formula	symmetry	theory	remark	result
MoTiZr	I4mm, tetragonal	GGA-PBEsol	-	average DOS within approximately ±0.2 eV of the Fermi level 1.534 states/eV per atom; average vF 2.520 10⁵ m/s; elastic tensor component C11 222.0 GPa; elastic tensor component C12 89.30 GPa; elastic tensor component C13 93.48 GPa; elastic tensor component C33 181.1 GPa
ordered Cd₀.₄Hg₀.₄Zn₀.₂Te	Cm, monoclinic	r²SCAN	without LO-TO splitting	highest-frequency Γ mode without LO–TO splitting 170 1/cm